Calculated properties

When the reaction Ti(CH3)(NH3)Cp2* → Ti(CH3)Cp2* + NH3* on N/Ti-terminated TiN(100) is calculated with RPBE//rev-vdW-DF2, the barrier height from the adsorbed reactant to the transition state is 0.44 eV. When Ru incorporated on the Ti sublattice in rutile TiO2 (P4_2/mnm) (charge -1, spin 1/2, about D2h symmetry, nucleus: O with 2 Ti at 1.86 to 1.94 Å and 1 Ru at 2.05 Å, 2.05 Å from the atom with the most spin, mean of 4 alike) is calculated with r²SCAN on HSE06 geometries, the ¹⁷O NQCC is -3.42 MHz and the local spin population from Voronoi analysis is 0.018 electrons. We ran HSE06 on r²SCAN geometries on an In atom (neighbours O at 2.11, 2.12 and 2.18 Å; nearest metal Zn at 2.85 Å; 1.72 Å from the defect) with the most spin in its sphere at an O vacancy with one H 2.7 Å away (charge 0; as H on metal; the missing O was bonded to 1 In and 2 Zn; the metals nearest to the vacant site are In at 1.7 Å, Zn at 2.2 Å, Zn at 2.5 Å, Zn at 2.6 Å and Zn at 3.1 Å) in indium zinc oxide (amorphous, 1 In per 5 Zn) (remark: not checked against measurements; a learned potential made the glass; this method's Ga and In couplings were 30 to 70% too small in two measured radicals; the isotropic part lacks core polarization; this form is never the stable one in HSE06) and found that its isotropic ¹¹⁵In HFCC is 4652 MHz, its weakest principal hyperfine coupling to the indium-115 nucleus is 4540 MHz, its A_mid(¹¹⁵In) (hyperfine principal value of intermediate magnitude) is 4543 MHz and its principal ¹¹⁵In hyperfine coupling constant of greatest magnitude is 4872 MHz. We ran harmonic transition-state theory on RPBE//rev-vdW-DF2 on the reaction IrCp(CO)2* → Ir(cyclo[CCHCHCHCH])(CO)2* + H* on Ir(211) precovered with 7.7 O per nm² (1.82 nm² cell) (remark: may be too fast, as any rise to the separated fragments isn't counted; further bonds break past the saddle) and found that its log10 of the reactive sticking coefficient at 300 °C, neglecting site blocking by the layer is -18.0.